Au substituting for Pd (site 2 of 4) in Pd4SiGe3 (P21/m) (12.5% Au) was studied in DFT-PBEsol, where its D(E) averaged from about 0.4 eV below to about 0.4 eV above E$_{F}$ equals 0.304 states/eV per atom.

Within DFT-PBE, ordered ZrGe$_{0.5}$Si$_{1.5}$N$_{4}$ (Pm, no. 6) is found to have a density ρ of 4.131 g/cc, an average nearest-neighbor distance of 1.810 Å, an a of 7.987 Å, a lattice constant b of 3.110 Å, a c lattice constant of 8.071 Å and a conventional unit cell angle β of 115.2 °.

Within DFT-PBE, a $\mathrm{P_{C}}$ center in Si$_{3}$CGe$_{2}$ (I$\bar{4}$m2, no. 119) (1/5 substitution) is found to have a D(E) averaged from about 0.4 eV below to about 0.4 eV above E$_{F}$ of 0.149 states/eV per atom.

Cd2MgS3 (P3m1) was studied in DFT-PBEsol, where its enthalpy of formation equals -0.89 eV atom⁻¹.

A 2D sheet of boron nitride (BN) (Fmm2, no. 42) (number of layers: 4) was studied in HSE06@PBE, where its computed E$_{g}$ equals 4.93 eV. Measurements on BN (hexagonal, P63/mmc) find a band gap of 5.9 eV (monolayer, 298 K, approximate value).

ordered Hf$_{0.5}$Zr$_{0.25}$Ti$_{0.25}$O$_{2}$ (P$\bar{4}$2m, no. 111) was studied in RPBE (remark: doubtful: it includes the strain energy of another functional's geometry), where its E$_{mix}$ (ref. HfZrO$_{4}$ and HfTiO$_{4}$, both Pban) equals -9.093 meV/atom.

Within SevenNet-l3i5 (machine-learned potential), a neutral $\mathrm{Vac_{O}}$ center in romarchite (stannous oxide) (biaxially strained by +0.5% in the (001) plane, supercell of 32 atoms, oxygen-rich) (remark: doubtful: it includes the strain energy of another functional's geometry) is found to have a ΔE$_{f}$ of 3.60 eV.

Within SevenNet-l3i5 (machine-learned potential), the (001) Ga$_{2}$Ge$_{2}$O$_{7}$ surface (C2/c, no. 15) (4.6 Å thick) is found to have a surface energy of 0.91 J/m2.

The (100) surface of CaZnBiF (P4/nmm) (4.2 Å film) was studied in DFT (LDA), where its EA equals 3.14 eV.

the (010) marcasite-type iron diphosphide surface (11.2 Å thick) was studied in DFT-PBE (remark: doubtful: it includes the strain energy of another functional's geometry), where its surface energy equals 1.74 J/m2.

rammelsbergite (nickel diarsenide) was studied in DFT-PBEsol, where its a equals 4.729 Å, its lattice constant b equals 5.753 Å, its c lattice constant equals 3.526 Å, its density ρ equals 7.219 g/cc, its average nearest-neighbor distance equals 2.329 Å and its minimum interatomic distance equals 2.329 Å. In experiments on it, a = 4.79 Å (oP6, on the paper's own axes) and the density is 7.09 g/cm³ (marcasite, from X-ray cell).

Within EAM (force field), Ni$_{3}$PtPd$_{2}$Au$_{2}$ (Fmm2, no. 42) is found to have a mean atomic volume of 14.0 A^3/atom.